We ran r2SCAN+rVV10 on the etch step (*GeCl)(*Si)2SiCl + H(g) → (*Si)2SiHCl + *GeCl• (H• breaking the Si-Ge dimer bond, from the Si side) on Si$_{0.5}$Ge$_{0.5}$(100)-(2×1) with its dimer atoms each bearing one Cl (initial Si coordination: Cl at 2.05, Si at 2.35, Si at 2.36, Ge at 2.47 Å, lateral cell area 1.22 nm²) (remark: one random arrangement of the alloy) and found that its length of the new Si-H bond in the product is 1.49 Å.
When the etch step (*Si)GeH2Cl + H2O(g) → *SiH + GeH2Cl(OH)(g) (H2O breaking the last Ge-Si back bond) on Si(111):H (1 H per top Si) (computational cell spanning 1.15 nm² in the surface plane) is calculated with r2SCAN+rVV10, the length of the new Si-H bond in the product is 1.50 Å.